Compound, Symmetry, Case, Functional, Remark, Result
β-CSi, -, "Mg atom occupying a Si lattice site, M_tot = 2 μ_B at q = 0, M_tot = 1 μ_B at q = -1", DFT (r2SCAN), such values missed their lab check, "PL FWHM (0 K, electron capture, initial charge 0) 0.27 eV; full width at half maximum of the emission band at 0 K for hole capture at charge -1 0.27 eV"
interstitial O near the Si(001)/HfSiO4 interface, -, "0.8 Å into the Si from interface 2, the lower (001) face of Si against HfSiO4, bonded to 2 Si at charge 0, bonded to 1 Hf + 1 Si at charge -2", hybrid DFT (HSE06), one site in one model; its depth differs with its charge; this method missed its lab check, "A_iso(29Si) of the atom with the highest spin population, q = -1 -355.3 MHz"
BH2 on acac-precovered Rh(211) (1.7 acac/nm²), -, "1.78 nm² cell, acac: acetylacetonate", rev-vdW-DF2, an adsorbed state may be short-lived, nearest surface Rh distance from adsorbate B 2.10 Å; nearest surface Rh distance from adsorbate H 1.91 Å; maximum B–H bond distance in the adsorbate 1.39 Å
AlN, -, "Ta atom occupying an Al lattice site, charge 0, spin 1, about C3v symmetry, nucleus: Al with 4 N at 1.89 to 1.97 Å, 4.62 Å from the atom with the most spin", DD-PBE0 on HSE06 geometries, -, ²⁷Al nuclear quadrupole coupling constant (NQCC) 5.83 MHz; Voronoi spin population of the atom 0.003 electrons
amorphous In-Ga oxide (In:Ga = 1:2), -, "Ga atom (bonded to 4 O at 1.81 to 1.86 Å), defect-free, quenched sample 8", r2SCAN with semicore states, such values missed their lab check; a learned potential made the glass, nuclear quadrupole coupling constant C_Q of ⁷¹Ga 15.2 MHz
CN4Si2, "Aea2, orthorhombic", Pt atom occupying a C lattice site, G0W0 from r2SCAN + r2SCAN relaxation energies, "spin-orbit coupling matters here, and is left out; less sure for a partly filled d or f shell; an unsure finite-size correction; the carriers may be the host's own; a charge may not be stable; the host's gap may be too narrow; not converged with the cell's size; not checked against measurements", transition level (4-/3-) above Ev 6.08 eV
hydroxylated α-quartz SiO2(0001) with 9.7 geminal Si–OH per nm², -, "band of the umbrella of CH3 bonded to Si (3 modes per cell) at the reacting site after the step O-H* + SiMe3(NMe2) → O-SiMe3* + HNMe2, A_cell = 1.4 nm²", r2SCAN+rVV10, such values missed their lab check in r2SCAN+rVV10; the product may have lower forms, min. harmonic freq. in the band 1265 1/cm; harmonic wavenumber of the highest mode in the band 1274 1/cm; harmonic vibrational wavenumber for light polarised along the surface normal 1273 1/cm; harmonic frequency for in-plane polarization 1266 1/cm
Cl/Si(111) with one Cl atop every surface Si atom, -, "recoil ejection of Si from the surface, out-of-plane outward kick to Si, recoil energy 14.1 eV, surface bonds 4 Si-Si, 2.83 Å below the highest atom, 1.15 nm² cell, T 0 K, one MD run", r2SCAN molecular dynamics, -, increase in potential energy at t = 49.03 fs 7.97 eV; increase in potential energy at t = 57.19 fs 8.64 eV; increase in potential energy at t = 67.77 fs 9.97 eV; increase in potential energy at t = 80.15 fs 11.35 eV; increase in potential energy at t = 92.57 fs 11.88 eV; increase in potential energy at t = 110.62 fs 11.27 eV
HfZrO4, Pc, "Sr on Hf's site next to W on Hf's site, an ordered alloy, in its lowest form at each charge", DD-r2SCAN, the supercell may bias an open shell's anisotropy; not checked against measurements, "min eig(Pij), elastic dipole tensor, q = -1, EF − E_VBM = 0 (positive for expansion) 9.9 eV; intermediate principal value of the elastic dipole tensor (positive = expansive) for charge state -1, Fermi level at the VBM 14.4 eV; P_max(q = -1, EF = E_VBM), largest eigenvalue of the elastic dipole tensor (positive = expansion) 19.2 eV"
monoclinic HfO2(001) on amorphous SiO2, -, Hf atom (bonded to 6 O at 1.95 to 2.33 Å; 2.2 Å from the defect's centre; 1.1 Å into the monoclinic HfO2 from the interface) at an O vacancy (charge +1; spin moment 1 μB; 0.8 Å into the monoclinic HfO2 from the interface) in a stack, hybrid DFT (HSE06), one small model of the interface, Hf IAO charge (ground state) 1.44 e
MgO, -, "pair made of a Li atom occupying a Mg lattice site and a Li atom occupying a Mg lattice site, 0 charge state, total spin 1, close to D2h", DD-PBE0 on HSE06 geometries, "HSE06, which gave the structure, may spread the hole too far", combined contribution of all lithium atoms to the net spin magnetisation 0.00 electrons; combined contribution of all magnesium atoms to the net spin magnetisation -0.03 electrons; combined contribution of all oxygen atoms to the net spin magnetisation 2.02 electrons
adsorbate-free Co(0001), -, "reaction SiCl4 → SiCl3* + Cl* (dissociative adsorption), lateral cell area of 0.84 nm²", transition-state theory on rev-vdW-DF2//r2SCAN+rVV10, r2SCAN+rVV10 missed its lab check on barriers, "base-10 logarithm of the rate constant (s⁻¹) at 300 °C, with the adsorbed state as the initial state 8.6; base-10 logarithm of the rate constant (s⁻¹) at 400 °C, with the adsorbed state as the initial state 9.2"
alpha-Al2O3, R-3c, "Ir on Al's site, charge +1, spin 1/2, about C3 symmetry, nucleus: Al with 6 O at 1.83 to 2.01 Å, 2.85 Å from the atom with the most spin, mean of 3 alike", r2SCAN on HSE06 geometries, -, ²⁷Al nuclear quadrupole coupling constant (NQCC) -2.56 MHz; Voronoi spin population of the atom 0.001 electrons
a free-standing (-111) film of 6 cation layers cut from monoclinic (P21/c) HfO2, -, "with 2 H2O taken up on each face, doped with 2 Al for Hf and 1 O vacancy per 44 Å² cell, dopants in the middle layers", PBEsol on r2SCAN+rVV10 geometries, not checked against measurements; sensitive to the arrangement of H, magnitude of the doping-induced change in the vacuum-level step 0.04 eV
a shorted capacitor of wurtzite Al0.67Sc0.33N (0001) between Ti-ended TiN(111) electrodes, -, "8 cation planes thick, ordered alloy with zigzag chains of the rarer cation, rock-salt TiN strained to fit the film, abrupt single-domain model, polarized from bottom to top, with one N vacancy in the layer of cation plane 7 from the bottom, one per 55 Å², neutral cell", RPBE on r2SCAN+rVV10 geometries, not checked against measurements; the electrode is strained by up to 5.6%, "VFE (uncorrected, relative to N2 at 0 K) 3.35 eV"
In-Ga-O in the amorphous phase (In:Ga at. ratio 1:5), -, "Ga atom (bonded to 5 O; 2.99 Å from the defect) at interstitial H (charge -1; as H on metal; nearest metals Ga at 1.6 Å, In at 2.1 Å, Ga at 3.0 Å, Ga at 3.0 Å and Ga at 3.3 Å)", DFT (r2SCAN), such values missed their lab check; a learned potential made the glass; usually not the lowest form at this charge, nuclear quadrupole coupling constant C_Q of ⁷¹Ga 12.2 MHz; asymmetry parameter η of the electric field gradient tensor 0.37
glassy TiSi2O6, -, "reaction Si-O + NH3 → Si-NH2 + H-O of one molecule with one Si-O bond, mean from a sample of 3 typical bonds", r2SCAN+rVV10, "barely checked against measurements; a learned potential made the glass; probably about 0.2 eV too low, to judge by coupled cluster on molecules; the search is unsure in glasses with a metal; at some sites the attacked bond doesn't fully break; at some sites it includes a lasting rearrangement of the glass", energy of the activated complex relative to the free gas and the bare glass 1.72 eV
the aqueous cleavage of the Si-O bond of SiF3-OSiH3 (a cluster model of SiO2) by HF, -, "2 further explicit waters, etchant at 1 mol/L, associative path", PBE0-D3(BJ)/SMD//B3LYP-D4, this method missed its lab check, "G_rel of the product complex (25 °C, reference: infinitely separated reactants) 22.4 kJ/mol"
monoclinic HfO2, -, "pair made of an O-site vacancy and a Si atom occupying a Hf lattice site, 3-fold Hf-coordinated O site, mean distance 2.08 Å, total magnetic moment 0 μB for q = -2 and 1 μB for q = -3, metastable configuration for q = -2", hybrid DFT (HSE06), "it has rearranged away from the named sites; one charge is never the lowest (negative U); the host also self-traps holes; from an extrapolated curve; such barriers missed their lab check, and real ones can be far lower", hole capture barrier from Marcus theory (initial charge state -3) 2.35 eV
free-standing (-111) slab of monoclinic (P21/c) HfO2 with 6 cation layers, -, "(2×1) surface supercell, unpassivated, 2 La_Hf + 1 V_O per 87 Å², dopants in the top cation layer", r2SCAN on r2SCAN+rVV10 geometries, not checked against measurements, "E_sol (from h-La2O3, releasing m-HfO2) -0.706 eV per La; change in the vacuum level difference across the slab relative to the undoped slab (surface closer to the dopants minus surface farther away) -0.85 eV"
InGaZnO4, P2/m, "Sn on Ga's site next to Zn on Ga's site, with its cations ordered, net spin 1 μB at charge +1 and 0 μB at charge 0", hybrid DFT (HSE06), "such barriers missed their lab check, and real ones can be far lower", classical electron capture barrier at charge +1 from the configuration coordinate diagram 0.54 eV
wurtzite GaN with Mg on 12.5% of the cation sites and Sn on 12.5% of the cation sites, -, "stress-free, one quasi-random Ga36Mg6Sn6N48 cell", hybrid DFT (HSE06), not checked against measurements, longitudinal wave velocity along the c axis at constant electric displacement 7.63 km/s
gaseous TeHMe, -, name: hydrido(methyl)tellurium, G0W0@ωB97X-D3(BJ)//ωB97X-D3(BJ), not checked against measurements, "negative of the energy of occupied level 2 relative to vacuum, counted from the highest, degenerate levels grouped 10.9 eV; negative of the energy of occupied level 3 relative to vacuum, counted from the highest, degenerate levels grouped 12.4 eV; negative of the energy of occupied level 4 relative to vacuum, counted from the highest, degenerate levels grouped 14.9 eV; negative of the energy of occupied level 5 relative to vacuum, counted from the highest, degenerate levels grouped 19.1 eV; negative of the energy of occupied level 6 relative to vacuum, counted from the highest, degenerate levels grouped 23.2 eV"
bare Ru(0001), -, "Hf atom (bonded to O and 7 C, and to 3 Ru of the surface) of intact adsorbed Hf(MeCp)2Me(OMe), coverage 0.63 per nm²", r2SCAN ΔSCF on r2SCAN+rVV10 geometries, "its lab check passed, but had no case like this; partly dissociated, with a bond stretched by over 18%; its calibration, in a metal, may not carry over; at best metastable, as a reacted form is lower; less sure for a transition metal in a compound", "Hf 4f7/2 BE (vs. EF, one-point calibration to experiment) 15.52 eV"